Simulation summary

Within GGA-PBEsol, tetragonal ordered SnZr0.5Ti0.5O3 (space group I4mm, tetragonal) (remark: doubtful: the cell and its end members may not have kept one structure) is found to have a mixing energy relative to SnTiO3 and SnZrO3 in the P4mm structure of 7.415 meV per atom.